Calculated properties

Task: estimate the PBEsol ΔSCF on r²SCAN+rVV10 geometries result for a surface O atom (bonded to 2 Si, and to C of the adsorbate; 1.8 Å below the adsorbate-free surface's top heavy atom) beside intact adsorbed CH2 on α-cristobalite SiO$_{2}$(101) slab with single (Q3) silanols at a coverage of 4.9 nm⁻² (coverage 0.61 per nm²) (remark: its lab check passed, but had no case like this; at best metastable, as a reacted form is lower).
Answer: core-level O 1s binding energy (from the vacuum level of the adsorbate-free surface, calibrated to one measured line) 539.94 eV and core-level O 1s binding-energy shift (relative to the substrate's own line) 2.00 eV

Task: estimate the r²SCAN ΔSCF on r²SCAN+rVV10 geometries result for an O atom (bonded to H and C, and to Hf of the surface; donating an H bond to O) of intact adsorbed MeOH on F-terminated monoclinic HfO$_{2}$(001) (7.6 bridging F/nm²) (coverage 0.95 per nm²) (remark: its lab check passed, but had no case like this; one of several forms of this termination; the surface is metastable, as it has a lower form).
Answer: core-level O 1s binding energy (from the vacuum level of the adsorbate-free surface, calibrated to one measured line) 539.39 eV, core-level O 1s binding-energy shift (relative to the substrate's own line) 2.95 eV, initial-state part of the O 1s shift (relative to the substrate's own line) 1.33 eV and final-state (screening) part of the O 1s shift (relative to the substrate's own line) 1.62 eV

Task: estimate the r²SCAN ΔSCF on r²SCAN+rVV10 geometries result for an O atom (in ClMoO2; bonded to Mo) of the adsorbed product of the step N-H* + MoO2Cl2 → N-MoO2Cl* + HCl on GaN(10-10) with 1 ML of NH$_{2}$ on Ga and 1 ML of H on N (1 ML = one per top-layer atom of that element) (coverage 1.01 per nm²) (remark: its lab check passed, but had no case like this; the product may have lower forms; less sure, as electrons probably drifted into a level that the hole pulls down).
Answer: core-level O 1s binding energy (from the vacuum level of the adsorbate-free surface, calibrated to one measured line) 534.76 eV

Task: estimate the LAK ΔSCF on r²SCAN geometries result for an O atom (bonded to 2 Si at 1.62 to 1.66 Å with an angle of 123°; 3.6 Å into the amorphous SiO2 from the electrode's outer plane) in a stack of amorphous SiO2 between Mo(110) electrodes with 1.8 more O per nm² (remark: atoms' shifts narrowly missed their lab check; one small model of the interface; the stack has a lower, rebuilt form; the oxide's binding energies are probably too high).
Answer: core-level O 1s binding energy (from the Fermi level, calibrated to one measured line) 531.95 eV

Q: What does RPBE ΔSCF on r²SCAN+rVV10 geometries give for an O atom (in CO; bonded to C, and to 2 Mo of the surface) of the adsorbed product of the step Ru(dmbd)(CO)3 → Ru(dmbd)(CO)2* + CO* (dmbd = 2,3-dimethylbutadiene) on bare Mo(110) (coverage 0.89 per nm²) (remark: its lab check passed, but had no case like this; the product may have lower forms)?
A: The core-level O 1s binding energy (from the Fermi level, calibrated to one measured line) is 531.62 eV.

Task: estimate the r²SCAN ΔSCF on r²SCAN+rVV10 geometries result for a surface O atom (bonded to H and 2 Ti; 1.1 Å below the adsorbate-free surface's top heavy atom) beside reacted MoF6 (split into F5MoO (with O from the slab, on Ti) and F (on Ti)) on hydroxylated anatase TiO$_{2}$(001) at a terminal OH coverage of 4.7 nm⁻² (coverage 0.78 per nm²) (remark: its lab check passed, but had no case like this; the real surface's full reconstruction is left out; other products may be lower).
Answer: core-level O 1s binding energy (from the vacuum level of the adsorbate-free surface, calibrated to one measured line) 537.20 eV, core-level O 1s binding-energy shift (relative to the substrate's own line) 1.55 eV, initial-state part of the O 1s shift (relative to the substrate's own line) 0.35 eV and final-state (screening) part of the O 1s shift (relative to the substrate's own line) 1.20 eV

Q: What does r²SCAN ΔSCF on r²SCAN+rVV10 geometries give for a surface O atom (bonded to H and Si, and to Hf of the adsorbate; level with the adsorbate-free surface's top heavy atom) beside the adsorbed product of the step O-H* + HfCl4 → O-HfCl3* + HCl on Si(100)-(2×1) with every dimer capped by one OH and one H, the OH groups aligned on one side of the row (coverage 0.85 per nm²) (remark: its lab check passed, but had no case like this; the product may have lower forms)?
A: The core-level O 1s binding energy (from the vacuum level of the adsorbate-free surface, calibrated to one measured line) is 537.30 eV.

Task: estimate the PBEsol ΔSCF on r²SCAN+rVV10 geometries result for a surface O atom (bonded to H and 2 Ga; 0.4 Å below the adsorbate-free surface's top heavy atom) beside reacted H2S (split into SH (on Zn) and H (on O)) on InGaZnO$_{4}$ (amorphous, bare surface) (coverage 0.86 per nm²) (remark: its lab check passed, but had no case like this; one small patch, and a learned potential made the glass; other products may be lower).
Answer: core-level O 1s binding energy (from the vacuum level of the adsorbate-free surface, calibrated to one measured line) 539.21 eV and core-level O 1s binding-energy shift (relative to the substrate's own line) 3.13 eV

Task: estimate the HSE06 ΔSCF on r²SCAN+rVV10 geometries result for a surface O atom (bonded to 3 Sn; 2.2 Å below the surface's top heavy atom; one of 6 alike) of hydroxylated rutile SnO2(110), with 4.7 terminal OH and 4.7 bridging OH per nm² (remark: its lab check passed, but had no case like this).
Answer: core-level O 1s binding energy (from the vacuum level, calibrated to one measured line) 536.04 eV and core-level O 1s binding-energy shift (relative to the substrate's own line) 0.01 eV

Q: What does HSE06 ΔSCF on r²SCAN+rVV10 geometries give for a surface O atom (bonded to 3 Zr, and to Si of the adsorbate; 0.8 Å below the adsorbate-free surface's top heavy atom) beside reacted SiHCl3 (split into Cl2HSi (on O and Zr) and Cl (on Zr)) on hydroxylated monoclinic ZrO2(-111), with 4.5 bridging OH per nm² (coverage 0.75 per nm²) (remark: its lab check passed, but had no case like this; other products may be lower)?
A: The core-level O 1s binding energy (from the vacuum level of the adsorbate-free surface, calibrated to one measured line) is 535.37 eV and the core-level O 1s binding-energy shift (relative to the substrate's own line) is 0.73 eV.

Q: What does r²SCAN ΔSCF on r²SCAN+rVV10 geometries give for a surface O atom (bonded to 3 Al; 0.1 Å below the surface's top heavy atom; one of 21 alike) of bare α-Al2O3(0001)?
A: The core-level O 1s binding energy (from the vacuum level, calibrated to one measured line) is 535.48 eV, the core-level O 1s binding-energy shift (relative to the substrate's own line) is 0.14 eV, the initial-state part of the O 1s shift (relative to the substrate's own line) is -0.33 eV and the final-state (screening) part of the O 1s shift (relative to the substrate's own line) is 0.47 eV.

Q: What does PBEsol ΔSCF on r²SCAN geometries give for an O atom (bonded to 4 Hf at 2.14 to 2.33 Å; 4.2 Å into the amorphous HfO2 from the electrode's outer plane) in a stack of amorphous HfO$_{2}$ capacitor with TaN(001) electrodes and 4.8 excess O atoms per nm² (remark: atoms' shifts narrowly missed their lab check; one small model of the interface; the stack has a lower, rebuilt form; the oxide's binding energies are probably too high)?
A: The core-level O 1s binding energy (from the Fermi level, calibrated to one measured line) is 531.28 eV.

Task: estimate the r²SCAN ΔSCF on r²SCAN+rVV10 geometries result for a surface O atom (bonded to H and Si, and to Hf of the adsorbate; donating an H bond to O; level with the adsorbate-free surface's top heavy atom; one of 3 alike) beside intact adsorbed Hf(OMe)4 on 4H-SiC(0001), with one OH on each top Si atom (coverage 1.02 per nm²) (remark: its lab check passed, but had no case like this; an idealized termination).
Answer: core-level O 1s binding energy (from the vacuum level of the adsorbate-free surface, calibrated to one measured line) 537.30 eV

Q: What does r²SCAN ΔSCF on HSE06 geometries give for the mean line of the regular O atoms inside the amorphous SiO2 in a stack of m-phase HfO$_{2}$(001) on an amorphous SiO$_{2}$ layer (remark: one small model of the interface; includes this model's interface dipole)?
A: The core-level O 1s binding energy (from the valence band maximum of monoclinic HfO2, calibrated to one measured line) is 530.00 eV.

Q: What does r²SCAN ΔSCF on HSE06 geometries give for the mean line of the regular O atoms inside the amorphous SiO2 in a stack of SiO$_{2}$/Si(110) stack (remark: one small model of the interface)?
A: The core-level O 1s binding energy (from the valence band maximum of Si, calibrated to one measured line) is 532.38 eV.

Q: What does r²SCAN ΔSCF on r²SCAN+rVV10 geometries give for an O atom (in C3H9GeO3; bonded to C and Ge) of reacted Ge(OMe)4 (split into C3H9GeO3 (on Cu) and CH3O (on Cu)) on clean Cu(111) surface (coverage 1.14 per nm²) (remark: its lab check passed, but had no case like this; other products may be lower)?
A: The core-level O 1s binding energy (from the Fermi level, calibrated to one measured line) is 531.46 eV.

Task: estimate the PBEsol ΔSCF on HSE06 geometries result for the mean line of the regular O atoms inside the amorphous SiO2 on the channel's upper face in a stack of ZrO$_{2}$/SiO$_{2}$ bilayer on (001) silicon (remark: one small model of the interface).
Answer: core-level O 1s binding energy (from the valence band maximum of Si, calibrated to one measured line) 532.42 eV

Q: What does RPBE ΔSCF on r²SCAN+rVV10 geometries give for an O atom (in OS; bonded to S, and to Ir of the surface) of reacted SOCl2 (split into OS (on Ir) and 2 × Cl (on Ir)) on bare Ir(111) (coverage 0.98 per nm²) (remark: other products may be lower)?
A: The core-level O 1s binding energy (from the Fermi level, calibrated to one measured line) is 530.14 eV.

Task: estimate the r²SCAN ΔSCF result for an O atom (bonded to 2 Al at 1.73 to 1.75 Å with an angle of 145°; 4.1 Å into the amorphous Al2O3 from the electrode's outer plane) in a stack of amorphous Al$_{2}$O$_{3}$ capacitor with TiN(001) electrodes and 5.2 excess O atoms per nm² (remark: atoms' shifts narrowly missed their lab check; one small model of the interface; the stack has a lower, rebuilt form; the oxide's binding energies are probably too high).
Answer: core-level O 1s binding energy (from the Fermi level, calibrated to one measured line) 529.65 eV

Task: estimate the PBEsol ΔSCF on r²SCAN+rVV10 geometries result for an O atom (in C5H9O2; bonded to C, and to Si of the surface; accepting an H bond from O) of reacted acetylacetone (enol) (turned into C5H9O2 (with H from the slab, on Si)) on Si$_{0.5}$Ge$_{0.5}$(100)-(2×1) with the dangling bond of every dimer atom saturated by one H (coverage 0.82 per nm²) (remark: one random arrangement of the alloy; other products may be lower).
Answer: core-level O 1s binding energy (from the vacuum level of the adsorbate-free surface, calibrated to one measured line) 536.41 eV

Task: estimate the PBEsol ΔSCF on r²SCAN+rVV10 geometries result for an O atom (bonded to 3 W of the surface; one of 4 alike) of reacted RuO4 (split into Ru (on W) and 4 × O (on W)) on clean W(110) surface (coverage 0.88 per nm²) (remark: its lab check passed, but had no case like this; other products may be lower).
Answer: core-level O 1s binding energy (from the Fermi level, calibrated to one measured line) 530.70 eV

Q: What does RPBE ΔSCF on r²SCAN+rVV10 geometries give for an O atom (bonded to C, and to Al of the surface; one of 2 alike) of intact adsorbed Mo(CO)6 on clean NiAl(110) slab (coverage 1.08 per nm²) (remark: its lab check passed, but had no case like this; at best metastable, as a reacted form is lower)?
A: The core-level O 1s binding energy (from the Fermi level, calibrated to one measured line) is 531.63 eV.

Task: estimate the RPBE ΔSCF on r²SCAN+rVV10 geometries result for an O atom (bonded to C and Al) of gaseous isopropoxodimethylaluminium (AlMe2(OiPr)) (isolated molecule) (remark: its lab check passed, but lacked some of these elements).
Answer: core-level O 1s binding energy (from the vacuum level, calibrated to one measured line) 536.70 eV and core-level O 1s binding-energy shift (relative to O bonded to 2 H in gaseous H2O) -3.20 eV

Q: What does RPBE ΔSCF on r²SCAN+rVV10 geometries give for an O atom (in OS; bonded to S, and to Si of the surface) of reacted SOCl2 (split into OS (on Co and Si) and 2 × Cl (on Co and Si)) on bare CoSi2(111), ending in a Si-Co-Si trilayer (coverage 0.91 per nm²) (remark: its lab check passed, but had no case like this; other products may be lower)?
A: The core-level O 1s binding energy (from the Fermi level, calibrated to one measured line) is 530.82 eV.